Compound  Space group  Case  Method  Remark  Result
CoCp2 adsorbed on bare Ru(0001)  -  coverage 0.99 per nm², intact  r²SCAN+rVV10  -  adsorbate net charge from Bader analysis -0.06 e; Φ(with adsorbate) − Φ(without adsorbate) -1.37 eV; size of the Hirshfeld-partitioned spin moment on the adsorbed species 1.15 μ_B
aqueous Ge-O scission with F⁻ as the etching species (Ge(OH)$_{3}$-OGeH$_{3}$ cluster for GeO$_{2}$)  -  3 further explicit waters, etchant at 1 mol/L, associative path  B3LYP-D4/C-PCM  this method missed its lab check  rise in G at 25 °C evaluated between the same two points as the ωB97M-V barrier 71.0 kJ/mol
Ti-doped m-Hf$_{0.5}$Zr$_{0.5}$O$_{2}$ (P21/c), 9.38 cat% Ti  -  stress-free, one quasi-random Zr15Hf14Ti3O64 cell  r²SCAN+rVV10  -  lattice angle β 99.3 °; V per cation 34.19 Å^3
Mo adatom at a close-packed step edge on Mo(110)  -  -  r²SCAN+rVV10  this method missed its lab check on metal adatoms; the slab's magnetism may be an artefact  adsorption energy at the step foot, relative to the free atom (negative = bound) -5.396 eV
rhombohedral bismuth(III) telluride  -  substitutional carbon impurity at the tellurium site, on the 6c site with 3 Bi + 2 Te neighbours at a mean 3.36 Å  DD-RSH-CAM  spin-orbit coupling matters here, and is left out; may be too deep; this method missed its lab check  (-/2-) level relative to the valence band maximum 0.28 eV; (-/2-) level's depth below the conduction band minimum 0.41 eV
the reaction Rh(acac)3(g) + 9 HCOOH(g) → Rh(s) + 24 CO(g) + 39/2 H2(g)  -  acac: acetylacetonate  r²SCAN+rVV10//rev-vdW-DF2  this method missed its lab check, putting depositions too far uphill  ΔE$_{el}$ for the reaction 34.77 eV; reaction free energy ΔG(T = 200 °C, p$_{i}$ = 1 bar for each gas) 7.00 eV; reaction free energy ΔG(T = 300 °C, p$_{i}$ = 1 bar for each gas) 2.32 eV; reaction free energy ΔG(T = 400 °C, p$_{i}$ = 1 bar for each gas) -2.38 eV
the gas-phase reaction W(NtBu)2(NH2)2 → W(NtBu)2(NH2) + NH2  -  -  a collision-limit estimate on PBE0-D3(BJ)  not checked against measurements  common logarithm of an upper bound on the high-pressure-limit rate constant in s⁻¹ at 200 °C -24.6; common logarithm of an upper bound on the high-pressure-limit rate constant in s⁻¹ at 300 °C -17.1; common logarithm of an upper bound on the high-pressure-limit rate constant in s⁻¹ at 400 °C -11.8
isolated Ge⁰–Au⁰ atom pair  -  lowest electronic state found  scalar-relativistic r²SCAN  -  E$_{HOMO}$ at R = 1.4 Å -4.40 eV; E$_{HOMO}$ at R = 1.5 Å -4.32 eV; E$_{HOMO}$ at R = 1.6 Å -4.28 eV; E$_{HOMO}$ at R = 1.8 Å -4.26 eV; E$_{HOMO}$ at R = 2 Å -4.32 eV; E$_{HOMO}$ at R = 2.2 Å -4.42 eV
cation-codoped polar orthorhombic Hf$_{0.5}$Zr$_{0.5}$O$_{2}$ containing Sc (12.5% of cation sites) and Ta (12.5% of cation sites)  -  stress-free, one quasi-random Hf12Zr12Sc4Ta4O64 cell, uniform polarization reversal through the tetragonal structure  HSE06 on r²SCAN+rVV10 geometries  -  calculated band gap (at the transition state) 5.38 eV
initially bare Ge(100), with buckled dimers (p(2×2)), after adsorbing 6.3 HF per nm²  -  1.28 nm² cell  r²SCAN+rVV10  a rebuilt layer, which a real surface needn't reach; this method missed its lab check on level shifts  ΔV$_{vac}$ relative to the unmodified surface, referenced to the bulk-like potential in the slab interior 0.82 eV
gas-phase ion-pair formation e⁻ + GaH(OiPr) → GaH⁻ + OiPr⁺ (rearranged) + e⁻  -  -  ωB97M-V//ωB97X-D3(BJ)  not checked against measurements  reaction threshold energy from thermochemistry at 0 K 7.80 eV
the aqueous equilibrium [Si(C2O4)(OH)4]²⁻ + C2H2O4 ⇌ [Si(C2O4)2(OH)2]²⁻ + 2 H2O  -  ligand, in any protonation state: oxalate  ωB97M-V/SMD//B3LYP-D4 with no outer waters  not checked against measurements, and ωB97M-V/SMD's mean absolute error on binding constants is 8.1 log units  log K at 25 °C 18.6; standard-state reaction Gibbs free energy (25 °C) -106.3 kJ/mol
quartz (silicon dioxide)  #154  interstitial fluorine neighboring a substitutional magnesium impurity at the silicon site, charge -2, spin 1/2, about C1 symmetry, nucleus: Si with 4 O at 1.59 to 1.62 Å, 3.25 Å from the atom with the most spin  PBEsol on HSE06 geometries  -  net unpaired spin inside the atomic Voronoi polyhedron 0.000 electrons
one added water molecule (whole or as two hydroxyls) in amorphous Ga-Zn oxide (Ga:Zn = 2:1)  -  at a site beside a void where it rests at charge 0 as a whole molecule, with O bonded to Zn at 2.14 Å, Fermi level at the conduction band minimum, against water vapour  HISS  a learned potential made the glass; not checked against measurements, and a related check on crystals missed; without dispersion; one site in one model  defect formation energy, q = 0 -0.51 eV
isolated Sc⁰–Sr⁰ atom pair  -  lowest electronic state found, the interaction energy over the bare nuclei's repulsion  scalar-relativistic r²SCAN  not checked against measurements  Coulomb screening function at an internuclear distance of 0.6 Å 0.0426; Coulomb screening function at an internuclear distance of 0.7 Å 0.0308; Coulomb screening function at an internuclear distance of 0.8 Å 0.0224; Coulomb screening function at an internuclear distance of 0.9 Å 0.0161; Coulomb screening function at an internuclear distance of 1 Å 0.0117; Coulomb screening function at an internuclear distance of 1.1 Å 0.00865
loss of one H atom from adsorbed AlH$_{2}$Cl to the surface, forming AlHCl* and H*, on Al-terminated RuAl(100)  -  -  harmonic transition-state theory on RPBE//rev-vdW-DF2  -  log10 of the forward rate constant in s⁻¹ at 200 °C 3.5; log10 of the forward rate constant in s⁻¹ at 300 °C 5.2; log10 of the forward rate constant in s⁻¹ at 400 °C 6.4; log10 of the reverse rate constant in s⁻¹ at 300 °C, per site at unit coverages 9.3; reactive sticking coefficient at 300 °C (log10) 0.0
unsupported (111) nanosheet comprising 8 cationic layers of m-ZrO$_{2}$ (P21/c)  -  in-plane lattice relaxed, with areas as cut, bare  r²SCAN+rVV10  not checked against measurements  ⟨q$_{Bader}$⟩ of cations in cation layer 1 (surface layer = 1, average of both faces) 2.63 e; ⟨q$_{Bader}$⟩ of cations in cation layer 2 (surface layer = 1, average of both faces) 2.67 e; ⟨q$_{Bader}$⟩ of cations in cation layer 3 (surface layer = 1, average of both faces) 2.67 e; ⟨q$_{Bader}$⟩ of cations in cation layer 4 (surface layer = 1, average of both faces) 2.67 e
aqueous Si-Ge scission with F⁻ as the etching species (SiH$_{2}$(GeH$_{3}$)-GeH$_{3}$ cluster for SiGe)  -  3 further explicit waters, etchant at 1 mol/L, an alternative to the lowest path found, associative path  DLPNO-CCSD(T)/CBS//B3LYP-D4 plus ωB97M-V/SMD solvation  this method missed its lab check; rough, as a constrained structure stands in for a saddle; ωB97M-V's barriers for Ge and SiGe are far above those from measured etch rates  Gibbs energy of activation at 25 °C taken as the largest increase from the reactants or any preceding minimum 93.3 kJ/mol
the gas-phase dissociation HfCl4(C2H4)⁻ → HfCl4⁻ + C2H4  -  -  ωB97M-V//ωB97X-D3(BJ)  not checked against measurements  fragmentation energy at 0 K 1.02 eV
Cu segregant at the Ti-terminated Mo(110)/TiN(111) coincidence interface  -  one solute atom per 0.98 nm², matched at 14:13 surface cells, rotated by 0.8°, TiN strained by 0.2% and -2.7%  PBEsol  the same calculation in r2SCAN missed its lab check; an idealized interface, with no sites tried inside the TiN  Rice-Wang change in work of separation per solute atom, solute on the TiN fracture surface (negative if embrittling) -0.41 eV
organosilica glass (SiCOH) with Si:CH3 = 3:1 (model composition Si$_{30}$C$_{10}$O$_{55}$H$_{30}$)  -  one Cl2 molecule, at one cell's bottleneck, centred 1.52 Å from the nearest atom of the undisturbed glass, closest contact Cl to H 2.46 Å  transition-state theory on r²SCAN+rVV10  not checked against measurements; the glass is a bond-switching model; may hold only below about 10^4 Pa; a lower path may be missing; uncertain by an order of magnitude or more; a real film may be far more permeable  log10(P in mol/m/s/Pa) for the given cell, dilute-gas regime, 25 °C -24.0
gas-phase reaction Rh(hfac)(chd) + H2 → RhH(chd) + Hhfac  -  chd: 1,3-cyclohexadiene, hfac: hexafluoroacetylacetonato  transition-state theory on PBE0-D3(BJ)  not checked against measurements; the saddle lies below the separated products; oxidative addition wasn't searched  log10 of the pseudo-first-order rate coefficient (s⁻¹) at 200 °C under 100 Pa of the co-reactant -9.9; log10 of the pseudo-first-order rate coefficient (s⁻¹) at 300 °C under 100 Pa of the co-reactant -6.3; log10 of the pseudo-first-order rate coefficient (s⁻¹) at 400 °C under 100 Pa of the co-reactant -3.7
hydrogen at the Σ13 (320)[001] symmetric tilt boundary of face-centered cubic Cu  -  one solute atom per 0.69 nm²  RPBE  only its sign in r2SCAN was checked against measurements  Δ(2γ_int) per solute atom in the Rice-Wang model, solute in the as-cleaved position (negative = embrittling) -0.32 eV
hexagonal gallium(III) nitride  -  antisite gallium on the nitrogen sublattice, net spin 2 μB at charge 0 and 1 μB at charge -1  HISS + one-dimensional multiphonon theory with HSE06 coupling  the carrier changes its orbital on the way; from an extrapolated curve; other routes probably dominate; such values missed their lab check badly, and real capture can be far faster  direct non-radiative multiphonon capture cross-section for electrons at room temperature, defect initially in charge state 0 1.3e-17 cm²
amorphous Hf2Si2O5N2  -  reaction Si-N + NH3 → Si-NH2 + H-N of one molecule with one Si-N bond, at one 1.7 Å bond picked as typical, with the attacked Si bonded to 2 O and 2 N, and the leaving N to 3 Si at angles of 122° and 123° to the bond  r²SCAN on r²SCAN+rVV10 geometries  barely checked against measurements; a learned potential made the glass; other bonds change too; probably about 0.2 eV too low, to judge by coupled cluster on molecules; the search is unsure in glasses with a metal; includes the molecule's move from another atom, where it may react more easily; the attacked bond doesn't fully break; a higher saddle may lie on the way  transition-state energy above the molecule's lowest state beside the bond 3.65 eV
amorphous GeS2  -  reaction S-S + HF → S-F + H-S of one molecule with one S-S bond, at the bond with the lowest transition state found  PBE0-D3(BJ) on r²SCAN+rVV10 geometries  barely checked against measurements; a learned potential made the glass; probably about 0.2 eV too low, to judge by coupled cluster on molecules  transition-state energy above the molecule's lowest state beside the bond 2.40 eV
BaF$_{2}$(111) facet  -  reaction Ba* + F* + Hacac(g) → Ba(acac)* + HF(g) at a top Ba atom (originally bonded to 7 F), 1.48 nm² cell  RPBE//r²SCAN+rVV10  not checked against measurements  ligand-uptake reaction energy 1.04 eV
gas-phase dissociation SiCl2(NHMe2)⁺ → SiCl(NHMe2) + Cl⁺  -  -  ωB97M-V//ωB97X-D3(BJ)  not checked against measurements  fragmentation energy at 0 K 9.99 eV
SiCl$_{4}$ on θ = 0.25 ML O (fcc hollows, 2×2) on Ir(111)  -  coverage 0.98 per nm², intact  rev-vdW-DF2  at best metastable, as a reacted form is lower in r2SCAN+rVV10  min. d(Cl–Ir), adsorbate Cl to surface Ir 2.80 Å
thermal ALD of CoSi2 on Si-terminated CoSi2(111) from CoCp(CO)2, then SiH3Cl  -  doses: 10 Pa for 2 s then 100 Pa for 10 s, with 5 s purges  a mean-field microkinetic model on RPBE//rev-vdW-DF2 (worse than guessing on published processes)  this model missed its lab check; growth from the precursor alone may be false; the model has no sink for the precursor's carbon, so any that stays limits growth; some by-products' volatility is assumed; no growth of CoSi2; that may be false, as this functional puts deposition too far uphill  net areal density of Co atoms added per cycle at 100 °C 0.00 atoms/nm²; net areal density of Si atoms added per cycle at 100 °C 0.00 atoms/nm²; net areal density of Co atoms added per cycle at 200 °C 0.00 atoms/nm²; net areal density of Si atoms added per cycle at 200 °C 0.00 atoms/nm²; net areal density of Co atoms added per cycle at 400 °C 0.00 atoms/nm²; net areal density of Si atoms added per cycle at 400 °C 0.00 atoms/nm²
bare Mo(110) versus amorphous SiO2 with 4.1 OH per nm²  -  initial uptake of bis(cyclopentadienyl)dihydridomolybdenum after the inhibitor acetylacetone (enol) (100 Pa; a full layer wherever it stays), precursor at 10 Pa  transition-state theory on r²SCAN+rVV10 (no better than guessing on published processes)  this method missed its lab check on sticking probabilities; first steps on ideal surfaces, not a film's selectivity; one patch of a glass that a learned potential made; the slab has a lower form; this approach missed its lab check on selectivity; uptake on Mo(110) may be too high; uptake on SiO2 may be too high  lg of the substrate-to-substrate uptake rate ratio, Mo(110) divided by SiO$_{2}$, T = 350 °C -23.2
aqueous reaction of water with the SiGe model cluster GeH(SiH$_{3}$)(OH)-SiH$_{3}$ that breaks the Ge–Si bond  -  3 further explicit waters, in pure water, direct path with no adduct  r²SCAN-D4/SMD//B3LYP-D4  this method missed its lab check; the change with temperature is unreliable; ωB97M-V's barriers for Ge and SiGe are far above those from measured etch rates  log10 of the per-bond transition state theory rate in s⁻¹ at 80 °C in pure H2O -12.1; log10 of the per-bond transition state theory rate in s⁻¹ at 160 °C in pure H2O -8.9